pseudomorphic lead on a single layer of WS2 was studied in r2SCAN+rVV10 (remark: this method missed its lab check on wetting), where its energy per atom to add monolayer 1 from the unstrained bulk metal (negative if it wets) equals 0.54 eV, its energy per atom to add monolayer 2 from the unstrained bulk metal equals 0.10 eV, its energy per atom to add monolayer 3 from the unstrained bulk metal equals 0.19 eV, its change in surface energy from the first monolayer, against the bulk metal equals 0.99 J/m² and its binding energy per atom of the first monolayer against free atoms (positive if bound) equals 2.56 eV. a pseudomorphically strained V thin film on face-centered cubic Co(111) was studied in r2SCAN+rVV10 (remark: this method missed its lab check on wetting), where its energy per atom to add monolayer 1 from the unstrained bulk metal (negative if it wets) equals 0.46 eV, its energy per atom to add monolayer 2 from the unstrained bulk metal equals 0.16 eV, its energy per atom to add monolayer 3 from the unstrained bulk metal equals 0.26 eV, its change in surface energy from the first monolayer, against the bulk metal equals 1.39 J/m², its binding energy per atom of the first monolayer against free atoms (positive if bound) equals 4.45 eV and its energy per atom to bury the first monolayer under the substrate's top layer equals -0.19 eV. a pseudomorphic Au overlayer on Al(100) was studied in DFT (PBEsol) (remark: the same calculation in r2SCAN+rVV10 missed its lab check on wetting), where its energy per atom to add monolayer 1 from the unstrained bulk metal (negative if it wets) equals -0.52 eV, its energy per atom to add monolayer 2 from the unstrained bulk metal equals 0.14 eV, its energy per atom to add monolayer 3 from the unstrained bulk metal equals -0.01 eV, its change in surface energy from the first monolayer, against the bulk metal equals -1.03 J/m², its binding energy per atom of the first monolayer against free atoms (positive if bound) equals 4.25 eV and its energy per atom to bury the first monolayer under the substrate's top layer equals 0.02 eV. a pseudomorphic Ag overlayer on Ir(110) was studied in r2SCAN+rVV10 (remark: this method missed its lab check on wetting), where its energy per atom to add monolayer 1 from the unstrained bulk metal (negative if it wets) equals -0.61 eV, its energy per atom to add monolayer 2 from the unstrained bulk metal equals -0.04 eV, its energy per atom to add monolayer 3 from the unstrained bulk metal equals 0.00 eV, its change in surface energy from the first monolayer, against the bulk metal equals -0.94 J/m², its binding energy per atom of the first monolayer against free atoms (positive if bound) equals 3.78 eV and its energy per atom to bury the first monolayer under the substrate's top layer equals 1.98 eV. a pseudomorphic Ni overlayer on Al(110) was studied in DFT (PBEsol) (remark: the same calculation in r2SCAN+rVV10 missed its lab check on wetting; includes a change of the substrate itself; a form with a torn or sheared substrate is lower), where its energy per atom to add monolayer 1 from the unstrained bulk metal (negative if it wets) equals -0.48 eV, its energy per atom to add monolayer 2 from the unstrained bulk metal equals 0.81 eV, its change in surface energy from the first monolayer, against the bulk metal equals -0.67 J/m², its binding energy per atom of the first monolayer against free atoms (positive if bound) equals 5.94 eV and its energy per atom to bury the first monolayer under the substrate's top layer equals -0.11 eV. pseudomorphic Ti on bare TiN(111), ending in Ti was studied in r2SCAN+rVV10 (remark: this method missed its lab check on wetting; the slab's magnetism may be an artefact), where its energy per atom to add monolayer 1 from the unstrained bulk metal (negative if it wets) equals -0.18 eV, its energy per atom to add monolayer 2 from the unstrained bulk metal equals 0.03 eV, its energy per atom to add monolayer 3 from the unstrained bulk metal equals 0.04 eV, its change in surface energy from the first monolayer, against the bulk metal equals -0.36 J/m² and its binding energy per atom of the first monolayer against free atoms (positive if bound) equals 5.05 eV. Within DFT (PBEsol), a pseudomorphic Ru overlayer on Pd(110) (remark: the same calculation in r2SCAN+rVV10 missed its lab check on wetting) is found to have an energy per atom to add monolayer 1 from the unstrained bulk metal (negative if it wets) of 1.24 eV, an energy per atom to add monolayer 2 from the unstrained bulk metal of -0.04 eV, an energy per atom to add monolayer 3 from the unstrained bulk metal of 0.15 eV, a change in surface energy from the first monolayer, against the bulk metal of 1.88 J/m², a binding energy per atom of the first monolayer against free atoms (positive if bound) of 6.52 eV and an energy per atom to bury the first monolayer under the substrate's top layer of -0.61 eV. Within RPBE, pseudomorphic Cu on Ir(111) (remark: the same calculation in r2SCAN+rVV10 missed its lab check on wetting) is found to have an energy per atom to add monolayer 1 from the unstrained bulk metal (negative if it wets) of -0.20 eV, an energy per atom to add monolayer 2 from the unstrained bulk metal of -0.03 eV, an energy per atom to add monolayer 3 from the unstrained bulk metal of 0.03 eV, a change in surface energy from the first monolayer, against the bulk metal of -0.49 J/m², a binding energy per atom of the first monolayer against free atoms (positive if bound) of 3.24 eV and an energy per atom to bury the first monolayer under the substrate's top layer of 0.34 eV. Within RPBE, a pseudomorphic Ta overlayer on Ru(0001) (remark: the same calculation in r2SCAN+rVV10 missed its lab check on wetting) is found to have an energy per atom to add monolayer 1 from the unstrained bulk metal (negative if it wets) of 0.29 eV, an energy per atom to add monolayer 2 from the unstrained bulk metal of 0.30 eV, an energy per atom to add monolayer 3 from the unstrained bulk metal of 0.44 eV, a change in surface energy from the first monolayer, against the bulk metal of 0.71 J/m², a binding energy per atom of the first monolayer against free atoms (positive if bound) of 7.19 eV and an energy per atom to bury the first monolayer under the substrate's top layer of -0.21 eV. Within DFT (PBEsol), the coherent Ir/MgO(100) film-substrate system, with Ir strained to the bare substrate (remark: the same calculation in r2SCAN+rVV10 missed its lab check on wetting; a layer relaxed to another structure in this method) is found to have an energy per atom to add monolayer 1 from the unstrained bulk metal (negative if it wets) of 3.50 eV, an energy per atom to add monolayer 2 from the unstrained bulk metal of -0.25 eV, a change in surface energy from the first monolayer, against the bulk metal of 6.38 J/m² and a binding energy per atom of the first monolayer against free atoms (positive if bound) of 4.87 eV. a pseudomorphic Ag overlayer on Pt(111) was studied in r2SCAN+rVV10 (remark: this method missed its lab check on wetting; the slab's magnetism may be an artefact), where its energy per atom to add monolayer 1 from the unstrained bulk metal (negative if it wets) equals -0.33 eV, its energy per atom to add monolayer 2 from the unstrained bulk metal equals -0.03 eV, its energy per atom to add monolayer 3 from the unstrained bulk metal equals 0.04 eV, its change in surface energy from the first monolayer, against the bulk metal equals -0.79 J/m², its binding energy per atom of the first monolayer against free atoms (positive if bound) equals 3.50 eV and its energy per atom to bury the first monolayer under the substrate's top layer equals 0.07 eV. pseudomorphic Rh on Os(0001) was studied in RPBE (remark: the same calculation in r2SCAN+rVV10 missed its lab check on wetting), where its energy per atom to add monolayer 1 from the unstrained bulk metal (negative if it wets) equals -0.41 eV, its energy per atom to add monolayer 2 from the unstrained bulk metal equals 0.03 eV, its energy per atom to add monolayer 3 from the unstrained bulk metal equals 0.06 eV, its change in surface energy from the first monolayer, against the bulk metal equals -1.00 J/m², its binding energy per atom of the first monolayer against free atoms (positive if bound) equals 5.40 eV and its energy per atom to bury the first monolayer under the substrate's top layer equals 0.61 eV.